First-principles data

Calculations on the Ta adatom on the Si-terminated (211) surface of CuAl2-type Ta2Si (surface atoms displaced to the lowest-energy structure found in the as-cut cell) with r²SCAN (remark: not checked against measurements; a lower path may exist; may include the magnetism of the slab's underside; uses lower magnetic states in which it wasn't relaxed; this form of the face wouldn't be stable in equilibrium) yield a hop-rate prefactor across [-111] (Vineyard, harmonic approximation) of 590 THz and an imaginary frequency of the transition state across [-111] (absolute value) of 2.7 THz.

Calculations on the Si vacancy on the Si-terminated B20-RhSi(110) surface (bulk-terminated, minimum-surface-energy termination) with r²SCAN (remark: not checked against measurements; a lower path may exist) yield a hop-rate prefactor across [001] (Vineyard, harmonic approximation) of 4.4 THz and an imaginary frequency of the transition state across [001] (absolute value) of 2.9 THz.

With r²SCAN, we obtain for the Al adatom on the Al/Cu-terminated (100) surface of C2/m CuAl (β = 125° unit cell, ideal cut with the energetically most stable termination) (remark: not checked against measurements; this ideal face wouldn't be stable in equilibrium) a Vineyard pre-exponential factor of the jump rate along [0-10] of 4.4 THz and a size of the imaginary frequency along the reaction coordinate at the transition state, migration along [0-10] of 1.2 THz.

With r²SCAN, we obtain for the Si vacancy on Si-terminated MnP-type NiSi(101) (top atoms shifted to the lowest form found in the cut's own cell) (remark: not checked against measurements; a lower path may exist; this form of the face wouldn't be stable in equilibrium) a hop-rate prefactor across [010] (Vineyard, harmonic approximation) of 1.5 THz and an imaginary frequency of the transition state across [010] (absolute value) of 2.7 THz.

With r²SCAN, we obtain for a missing aluminum atom at the C15 Al2Ca(100) surface terminated by calcium (bulk-terminated, minimum-surface-energy termination) (remark: not checked against measurements; its lowest form is Ca vacancy plus Ca on Al's site; uses lower magnetic states in which it wasn't relaxed; this ideal face wouldn't be stable in equilibrium) a Vineyard attempt frequency (along the faster of two perpendicular surface axes) of 190 THz and a magnitude of the saddle's imaginary frequency (along the faster of two perpendicular surface axes) of 2.8 THz.

Calculations on Si_ad on Si-terminated LaSi2(112) (ThSi2 type) (bulk-terminated, minimum-surface-energy termination) with r²SCAN (remark: not checked against measurements; this ideal face wouldn't be stable in equilibrium) yield a hop-rate prefactor across [-110] (Vineyard, harmonic approximation) of 18 THz and an imaginary frequency of the transition state across [-110] (absolute value) of 3.0 THz.

Calculations on the Si atom adsorbed on the Si-terminated C49-TiSi2(010) surface (bulk-terminated, minimum-surface-energy termination) with r²SCAN (remark: not checked against measurements; this ideal face wouldn't be stable in equilibrium) yield a Vineyard pre-exponential factor of the jump rate along [100] of 0.60 THz and a size of the imaginary frequency along the reaction coordinate at the transition state, migration along [100] of 2.6 THz.

With r²SCAN, we obtain for the silicon vacancy on the Ru/Si-terminated (211) face of RuSi in the CsCl structure (surface reconstruction not considered) (remark: not checked against measurements; this ideal face wouldn't be stable in equilibrium) a Vineyard pre-exponential factor of the jump rate along [01-1] of 7.2 THz and a size of the imaginary frequency along the reaction coordinate at the transition state, migration along [01-1] of 4.2 THz.

With r²SCAN, we obtain for the Zr adatom on Al-terminated D023 Al3Zr(112) (bulk-terminated, minimum-surface-energy termination) (remark: not checked against measurements; a lower path may exist; may include the magnetism of the slab's underside; uses lower magnetic states in which it wasn't relaxed) a hop-rate prefactor across [-110] (Vineyard, harmonic approximation) of 120 THz and an imaginary frequency of the transition state across [-110] (absolute value) of 2.0 THz.

With r²SCAN, we obtain for the Sc vacancy on Al-terminated L12 Al3Sc(210) (ideal cut, lowest-energy termination) (remark: not checked against measurements; its lowest form is Al vacancy plus Sc vacancy plus Al adatom; a lower form of the defect may exist; this ideal face wouldn't be stable in equilibrium) a Vineyard pre-exponential factor of the jump rate along [001] of 470 THz and a size of the imaginary frequency along the reaction coordinate at the transition state, migration along [001] of 1.9 THz.

With r²SCAN, we obtain for the aluminum adatom on a (001)-oriented, Al/Zr-terminated surface of CrB-structure ZrAl (surface reconstruction not considered) (remark: not checked against measurements; may include the magnetism of the slab's underside; no saddle was resolved above the path's highest minimum; the saddle point is unconfirmed; uses lower magnetic states in which it wasn't relaxed; this ideal face wouldn't be stable in equilibrium) a hop-rate prefactor across [100] (Vineyard, harmonic approximation) of 170 THz and an imaginary frequency of the transition state across [100] (absolute value) of 0.2 THz.

With r²SCAN, we obtain for the Si vacancy on Rh-terminated Pnma Rh2Si(100) (ideal cut, lowest-energy termination) (remark: not checked against measurements) a Vineyard pre-exponential factor of the jump rate along [010] of 25 THz and a size of the imaginary frequency along the reaction coordinate at the transition state, migration along [010] of 3.6 THz.

Calculations on the Si adatom on Si-terminated I4/mmm Pt2Si(110) (ideal cut, lowest-energy termination) with r²SCAN (remark: not checked against measurements) yield a hop-rate prefactor across [-110] (Vineyard, harmonic approximation) of 2.3 THz and an imaginary frequency of the transition state across [-110] (absolute value) of 1.6 THz.

Calculations on the Zr adatom on Si/Zr-terminated CrB-type ZrSi(001) (ideal cut) with r²SCAN (remark: not checked against measurements; its lowest form is Zr on Si's site plus Si adatom; uses lower magnetic states in which it wasn't relaxed; this ideal face wouldn't be stable in equilibrium) yield a Vineyard pre-exponential factor of the jump rate along [100] of 140 THz and a size of the imaginary frequency along the reaction coordinate at the transition state, migration along [100] of 2.7 THz.

With r²SCAN, we obtain for the Al vacancy on Al/Ta-terminated D022 Al3Ta(112) (ideal cut) (remark: not checked against measurements; its lowest form is Ta vacancy plus Ta on Al's site) a Vineyard pre-exponential factor of the jump rate along [11-1] of 13 THz and a size of the imaginary frequency along the reaction coordinate at the transition state, migration along [11-1] of 4.1 THz.

With r²SCAN, we obtain for the Al vacancy on Al/Mo-terminated A15 Mo3Al(100) (bulk-terminated, minimum-surface-energy termination) (remark: not checked against measurements; a lower path may exist; may include the magnetism of the slab's underside; uses lower magnetic states in which it wasn't relaxed; this ideal face wouldn't be stable in equilibrium) a Vineyard attempt frequency (along the faster of two perpendicular surface axes) of 860 THz and a magnitude of the saddle's imaginary frequency (along the faster of two perpendicular surface axes) of 1.5 THz.